DFT results

Task: estimate the LDA (VWN) result for Co2P2SeS [P21] (remark: doubtful: it includes the strain energy of another functional's geometry).
Answer: energy of mixing from CoPS and CoPSe in the P213 structure 15.97 meV/atom

Q: What does DFT-HSE06 give for Co4P4Se3S [R3] (remark: doubtful: it includes the strain energy of another functional's geometry)?
A: The energy of mixing from CoPS and CoPSe in the P213 structure is 10.62 meV/atom.